Calculated properties

Crystal, Space group, System, Method, Remark, Formation energy E_f [eV]
beta-silicon nitride, -, "neutral missing silicon atom (v_Si), Si-rich environment, 28 atoms per supercell", PET-OMat-S+D3(BJ) (machine-learned potential), -, 11.63
hcp ruthenium, -, "neutral lattice vacancy (v_Ru), 36-atom supercell, referenced to the pure elements", PET-OMat-S (machine-learned potential), -, 2.78
orthorhombic LaYAl2O6, "Imm2, no. 44", "neutral yttrium-on-lanthanum antisite defect (Y_La), 60-atom supercell, referenced to the pure elements", GGA-PBEsol, doubtful: it includes the strain energy of another functional's geometry, 0.14
InAlO2, P63/mmc, "neutral Al vacancy, 32-atom cell, from the pure elements", MACE-MPA-0 (machine-learned potential), -, 8.88
Ti4PtAl7, Pmmm, "neutral Ti vacancy (next to 10 Al and 2 Ti), 24-atom cell, from the pure elements", GGA-PBE, -, 2.01
hexagonal YRu3B2, "P6/mmm, no. 191", "neutral missing yttrium atom (v_Y), 36-atom supercell, referenced to the pure elements", r²SCAN, doubtful: it includes the strain energy of another functional's geometry, 4.15
half-Heusler YAuPb, -, "neutral missing gold atom (v_Au), 24-atom supercell, referenced to the pure elements", GGA-PBEsol, -, 1.64
tetragonal Ta5As4, "I4/m, no. 87", "neutral missing tantalum atom (v_Ta) (13-fold site), As-rich environment, 27 atoms per supercell", GGA-PBE, doubtful: it includes the strain energy of another functional's geometry, 1.65